[r2SCAN] SrBa2TeO6 (R-3, No. 148): magnetic moment = 0.0 μB/atom
[the RPA on formation and cohesion (on r²SCAN's orbitals)] AuLiS (Fddd, No. 70): E_coh (RPA) = 3.27 eV per atom, RPA energy of formation ΔEf = -0.785 eV per atom